DFT results

V2O5 (vanadia) (space group Cc, No. 9), O-site N, 4a position with (x, y, z) = (0.33, 0.5, 0.32) by r²SCAN with HSE06 band edges (remark: further charges may be stable) => emission width at 300 K (hole capture at charge -1) 0.61 eV
Mg2GeSe4 (space group Pnma), Se vacancy, site 8d at 0.17 0.52 0.25 by r²SCAN with HSE06 band edges (remark: further charges may be stable) => emission width at 300 K (electron capture at charge +1) 0.53 eV
NaBa4Sb3O12 (space group Im-3m, No. 229), Sb-site W by r²SCAN with HSE06 band edges (remark: further charges may be stable) => emission width at 300 K (hole capture at charge 0) 0.69 eV
CdP2 (space group Pna21), Ge on P's site, site 4a at 0.12 0.44 0.35 by r²SCAN with HSE06 band edges => emission width at 300 K (electron capture at charge 0) 0.23 eV
Zn2MoO4(TeO3) (space group P21), Tm on Te's site by r²SCAN with HSE06 band edges => emission width at 300 K (electron capture at charge 0) 0.59 eV
ferroelectric LiNbO3 (space group R3c), Cr on Li's site by HSE (remark: further charges may be stable) => emission width at 300 K (electron capture at charge +3) 0.75 eV
Ga2S3 (gallium sesquisulfide) (space group Imm2, No. 44), vacancy on the S sublattice, 2a position with (x, y, z) = (0, 0, 0.24) by r²SCAN with HSE06 band edges => emission width at 300 K (hole capture at charge -1) 0.43 eV
zinc-blende ZnTe, W interstitial defect by DD-RSH-CAM => emission width at 300 K (electron capture at charge +2) 0.23 eV
Y6WO12 (space group R-3, No. 148), vacancy on the O sublattice, 18f lattice site located at 0.03, 0.22, 0.4 by r²SCAN with HSE06 band edges (remark: further charges may be stable) => emission width at 300 K (hole capture at charge +1) 0.66 eV
wolframite-type magnesium molybdate (space group P2/c, No. 13), O-site N, Wyckoff site 4g, x = 0.24, y = 0.12, z = 0.6 by r²SCAN with HSE06 band edges (remark: further charges may be stable) => emission width at 300 K (electron capture at charge 0) 0.71 eV
15R-zinc(II) sulfide, S on the Zn site, 3a position with (x, y, z) = (0, 0, 0) by r²SCAN with HSE06 band edges => emission width at 300 K (hole capture at charge -1) 0.52 eV
MgGeTeO6 (space group P-31c), Mg on Ge's site by r²SCAN with HSE06 band edges => emission width at 300 K (electron capture at charge -1) 0.73 eV
BeZnSn2As4 (space group I-4, No. 82), Sn-site Cr, 2d position, fractional coordinates 0, 0.5, 0.75 by r²SCAN with HSE06 band edges => emission width at 300 K (electron capture at charge 0) 0.23 eV
AuAsO4 (space group C2/c, No. 15), As-site Cr by r²SCAN with HSE06 band edges => emission width at 300 K (electron capture at charge +1) 0.42 eV
Ag2Al2SeS3 (space group C2, No. 5), Al-site vanadium by r²SCAN with HSE06 band edges => emission width at 300 K (electron capture at charge +1) 0.28 eV
Ca5Sn2As6 (space group Pbam, No. 55), vacancy on the Sn sublattice by r²SCAN+rVV10 with HSE06 band edges => emission width at 300 K (hole capture at charge +1) 0.25 eV